formula; symmetry; system; theory; remark; result
gaseous SiOCl; -; name: chlorooxosilicon; ωB97X-D3(BJ); -; zero-point energy 0.123 eV
BAs; F-43m; Se on As's site at the coherent twin boundary on (111), rotation twin, q = +1; r2SCAN (VASP); "not checked against measurements; uncertain by about 0.005 eV from the potential step across the fault"; "segregation energy (on the site nearest the fault plane, negative if bound, from the side of the polar fault on which the guest's energy is lower) 0.014 eV; segregation energy (on the lowest site near the fault, negative if bound, from the side of the polar fault on which the guest's energy is lower) -0.003 eV"
amorphous oxide with a metal composition of In:Ga:Zn = 1:1:4; -; O atom (bonded to 1 Ga and 2 Zn at 1.79 to 1.95 Å), pristine structure from quench run 4; r²SCAN; "such values missed their lab check; a learned potential made the glass; the sign means little, as η is near 1"; "quadrupole coupling C_Q of ¹⁷O 3.78 MHz; field-gradient asymmetry η 0.96"
initially bare Si0.5Ge0.5(100), with buckled dimers (p(2×2)), after adsorbing 4.9 F per nm²; -; in-plane supercell area: 1.23 nm2; HSE06//r2SCAN+rVV10; "a rebuilt layer, which a real surface needn't reach; one random arrangement of the alloy; r2SCAN+rVV10 missed its lab check on level shifts"; shift of the vacuum level from the unmodified surface (against the potential deep in the slab) 0.80 eV
amorphous indium zinc oxide with an atomic In:Zn ratio of 1:1; -; In atom (bonded to 6 O at 2.14 to 2.36 Å), pristine structure from quench run 1; LAK on r2SCAN geometries; "such values missed their lab check, which had only other elements; a learned potential made the glass"; quadrupole coupling C_Q of ¹¹⁵In -187 MHz
gaseous SiHCl2; -; name: dichlorosilyl radical; r2SCAN-D4//ωB97X-D3(BJ); this method's mean absolute error is over its lab check's limit; adiabatic electron affinity 2.13 eV
HF adsorbed on the Si/Ti-terminated Ti5Si3(0001) surface; -; -; r2SCAN+rVV10//rev-vdW-DF2; "the same calculation in rev-vdW-DF2 missed its lab check; run without spin, with rev-vdW-DF2's change with spin added; the program warned about an electronic state"; adsorption energy (negative if bound) -0.64 eV
bare Ru(0001); -; "tetrakis(ethylmethylamido)hafnium adsorbed on a full inhibitor layer of ethanol (bound by EtOH → C2H5O* + ½ H2; 5.7 per nm²), less one molecule per cell,, 1.57 nm² cell"; r2SCAN+rVV10; not checked against measurements; molecular adsorption energy (negative if bound) -0.79 eV
amorphous-phase Ga2O3; -; "O atom (bonded to 3 Ga; 3.16 Å from the defect) at an O vacancy holding two H (charge +2; as one H on metal and a hydroxyl; the missing O was bonded to 4 Ga; nearest metals Ga at 1.8 Å, Ga at 2.1 Å, Ga at 2.2 Å, Ga at 2.4 Å and Ga at 3.3 Å)"; HSE06 on r2SCAN geometries; "such values missed their lab check; a learned potential made the glass"; quadrupole coupling C_Q of ¹⁷O 5.98 MHz
4H-SiC; -; Gd on the C site, substitutional site 2a, coordination number 4 with Si ligands, mean bond length at the site 1.89 Å; r²SCAN; -; "distance from the Gd atom to its nearest neighbour, C (charge -1) 2.43 Å; displacement of the Gd atom from the lattice site (charge -1) 0.93 Å"
[Mn(OH)4]2- in aqueous media; -; tetrahedral, sextet; B3LYP-D4/C-PCM with 12 explicit outer waters; -; "mean bond length from Mn to hydroxide 2.068 Å; mean number of hydrogen bonds donated to the outer waters 3.5; mean number of hydrogen bonds accepted from the outer waters 8"
amorphous InGaZnO4 cooled from the melt at 270 K/ps; -; "O atom (bonded to 1 In and 2 Ga; 2.81 Å from the defect) at interstitial H (charge -1; as a hydroxyl; nearest metals Ga at 2.2 Å, In at 2.6 Å, In at 2.6 Å, Zn at 2.9 Å and In at 3.4 Å)"; r²SCAN; "such values missed their lab check; a learned potential made the glass; it may ionize in a larger cell; metals trap two of the electrons, and in HSE06 such forms are almost never as stable as charge +1"; "quadrupole coupling C_Q of ¹⁷O 6.13 MHz; field-gradient asymmetry η 0.33"
amorphous indium gallium oxide with an atomic In:Ga ratio of 1:1; -; "In atom (with a share of the trapped electrons; neighbours O at 2.07, 2.17, 2.26 and 2.37 Å; nearest metal Ga at 2.65 Å; 1.45 Å from the defect) at an O vacancy (charge 0; the missing O was bonded to 1 In and 3 Ga; nearest metals In at 1.5 Å, Ga at 1.6 Å, Ga at 2.7 Å, Ga at 2.7 Å and Ga at 3.1 Å)"; r²SCAN; "a learned potential made the glass; includes a lasting rearrangement of the glass"; gain of s electrons in the atom's sphere (relative to the same atom without the defect) 0.17
(101)-oriented alpha-cristobalite SiO2 with 4.9 Q3 Si-OH surface sites per nm²; -; band of the torsion of OH bonded to Si (one mode per cell) at the reacting site after the step O-HfCl3* + N2H4 → O-HfCl2(NHNH2)* + HCl (earlier: HfCl4 binds at O-H and loses Cl as HCl), slab model with a cell area of 1.6 nm²; rev-vdW-DF2; "not checked against measurements; the product may have lower forms"; infrared intensity (per cell, field normal to the surface) 3.0 km/mol
WSi2; I4/mmm; dissolved Na, rich limits set by the pure elements or spontaneous vacancies, ignoring other compounds; RPBE on r2SCAN geometries; "the same calculation in r2SCAN missed its lab check; may not be converged with the cell's size; this route is in doubt"; "equilibrium activation energy of diffusion by Si vacancies, from its most stable site (W-rich) 2.27 eV; equilibrium activation energy of diffusion by Si vacancies, from its most stable site (Si-rich) 2.87 eV"
sp²-bonded amorphous BN; -; reaction B-N + NH3 → B-NH2 + H-N of one molecule with one B-N bond, one typical bond, r = 1.47 Å, θ(B–N–B) = 110°/122° to it, nearest neighbors of attacked B: 3 N, of leaving N: 3 B; transition-state theory on r2SCAN+rVV10; "not checked against measurements; the glass is a bond-switching model; other bonds change too; may be several orders of magnitude too high; the attacked bond doesn't fully break; no tunnelling or back reaction"; log10 of the rate per bond in s⁻¹ (in equilibrium with the gas at 1 bar, 25 °C) -22.3